Computed values

When a Ru atom (in C5H5Ru; bonded to 5 C, and to 3 Ru of the surface) of the adsorbed product of the step RuCp2 → Ru(C5H5)* + C5H5* on pristine ruthenium (0001) substrate (adsorption density 0.99 nm⁻²) is calculated with RPBE ΔSCF on r²SCAN+rVV10 geometries (remark: its lab check passed, but had no case like this; the product may have lower forms; less sure for a transition metal in a compound), the BE(Ru 3d5/2) relative to the Fermi edge with single-line experimental calibration is 279.79 eV and the E$_{B}$(Ru 3d5/2) − E$_{B}$(substrate Ru 3d5/2) is -0.21 eV. When a surface Ru atom (bonded to H, 6 Al and 4 Ru; level with the adsorbate-free surface's top heavy atom; one of 2 alike) beside reacted SiH3 (split into SiH (on Ru) and 2 × H (on Ru)) on bare RuAl(110) (coverage 1.00 per nm²) is calculated with r²SCAN ΔSCF on r²SCAN+rVV10 geometries (remark: its lab check passed, but had no case like this; its calibration, in a metal, may not carry over; other products may be lower), the BE(Ru 3d5/2) relative to the Fermi edge with single-line experimental calibration is 278.62 eV.